First-principles data

PBEsol predicts that CaHfCu2 in P4/mmm has an E_form of -0.1 eV per atom.

PBEsol predicts that BaSrTiNbO6 in F-43m has an E_form of -3.1 eV per atom.

HSE06 gives Ta5Mo in P4/mmm an E_form of -0.1 eV per atom.

GAM predicts that SiS2F5 in C2/m (remark: doubtful: it includes the strain energy of another functional's geometry) has an E_form of -2.0 eV per atom.

rVV10 predicts that Ti3PtSe8 in P-3m1 has an E_form of -0.9 eV per atom.

PET-OMAD-S (machine-learned potential) gives SrLaLiSSe2 in Cmcm an E_form of -1.8 eV per atom.

vdW-DF-cx gives InMgF3 in Pm-3m an E_form of -3.0 eV per atom.

SG4 predicts that Ca2AsPS6 in R3 (remark: doubtful: it includes the strain energy of another functional's geometry) has an E_form of -0.9 eV per atom.

WC gives SrAl2Y in Fm-3m an E_form of -0.2 eV per atom.

PBEsol gives Zr2In2N in R-3m an E_form of -1.0 eV per atom.

r2SCAN gives Hg7S4Se3 in R3m an E_form of -0.2 eV per atom.

OFR2 gives AuSb in P63/mmc an E_form of 0.0 eV per atom.

optB86b-vdW predicts that thortveitite-type scandium pyrogermanate in C2/m (remark: doubtful: it includes the strain energy of another functional's geometry) has an E_form of -2.7 eV per atom.

rev-vdW-DF2 predicts that ScInZnSe3 in Cmcm has an E_form of -1.0 eV per atom.

r2SCAN gives HfZrTi2S8 in P3m1 (remark: doubtful: it includes the strain energy of another functional's geometry) an E_form of -1.6 eV per atom.

MS1 gives SrAlAuS3 in Cmcm (remark: doubtful: it includes the strain energy of another functional's geometry) an E_form of -1.1 eV per atom.

PET-OMAD-S (machine-learned potential) gives TiVCu2Ge4 in P4mm an E_form of -0.3 eV per atom.

SCAN gives InAuO2 in P63/mmc an E_form of -1.2 eV per atom.

LDA predicts that ZrTaGa in Imma has an E_form of -0.3 eV per atom.

MS2 gives HfZr2N3 in P-6m2 an E_form of -1.8 eV per atom.

MS-B86bl predicts that HfNbCr4 in F-43m has an E_form of 0.0 eV per atom.

r2SCAN gives BaAgZn2Ga in Imm2 an E_form of -0.3 eV per atom.

HSE06 gives ScIrRh6 in Fm-3m (remark: doubtful: it includes the strain energy of another functional's geometry) an E_form of -0.4 eV per atom.

MS1 predicts that ZnN6 in C2 (remark: doubtful: it includes the strain energy of another functional's geometry) has an E_form of 0.5 eV per atom. Measurements on ZnN6 (phase not stated) find a formation enthalpy of 52 kcal/mol (298.15 K).

TPSS predicts that Mg2AgInS4 in Cm (remark: doubtful: it includes the strain energy of another functional's geometry) has an E_form of -0.9 eV per atom.

HSE06 gives TaRhNi2 in P4/mmm (remark: doubtful: it includes the strain energy of another functional's geometry) an E_form of -0.5 eV per atom.

r2SCAN+SOC predicts that VMo3N4 in P-6m2 has an E_form of -0.7 eV per atom.

AM05 gives ordered Cd0.4Hg0.6S0.2Te0.8 in R3m an E_form of -0.3 eV per atom.

r2SCAN predicts that Al3PAs2 in Cmc21 has an E_form of -0.7 eV per atom.

HSE06 predicts that YPtP in P-6m2 has an E_form of -1.6 eV per atom.

PBEsol predicts that Ba2LaAu in P4/mmm has an E_form of -0.2 eV per atom.

optB86b-vdW predicts that Pb2CuAuO4 in P4/mmm (remark: doubtful: it includes the strain energy of another functional's geometry) has an E_form of -0.8 eV per atom.